Crystal & Space group & Case & Theory & Remark & Result \\
\hline
Mo$_{3}$V(0 1 0) surface & Cmmm & thickness t = 6.6 Å & PBEsol & - & average DOS within approximately ±0.2 eV of the Fermi level 1.106 states/eV per atom \\
orthorhombic PdSi(0 1 0) surface & - & thickness t = 5.2 Å & r2SCAN & - & average DOS within approximately ±0.2 eV of the Fermi level 0.368 states/eV per atom \\
MnSb$_{4}$ & - & film with its surfaces parallel to the (110) planes, slab thickness of about 8 Å & PBE & - & average DOS within approximately ±0.2 eV of the Fermi level 0.547 states/eV per atom; spin polarization P close to the Fermi level 10.18 %; largest local spin magnetic moment μ$_{spin}$ 3.426 Bohr magnetons \\
AuSe(0 1 0) surface & C2/m & thickness t = 3.7 Å & LDA & - & average DOS within approximately ±0.2 eV of the Fermi level 0.206 states/eV per atom \\
phi-AgIn2 & I4/mcm & (101) surface, 11.1 Å film & PBE & doubtful & average DOS within approximately ±0.2 eV of the Fermi level 0.392 states/eV per atom \\
ω-Ti(11-20) surface & - & thickness t = 9.0 Å & PW91 & - & average DOS within approximately ±0.2 eV of the Fermi level 1.607 states/eV per atom \\
TaVC$_{2}$(1 1 0) surface & P4/mmm & thickness t = 4.4 Å & r2SCAN & - & average DOS within approximately ±0.2 eV of the Fermi level 0.459 states/eV per atom \\
η2-CuAl(1 0 0) surface & - & thickness t = 15.9 Å & WC & - & average DOS within approximately ±0.2 eV of the Fermi level 0.264 states/eV per atom \\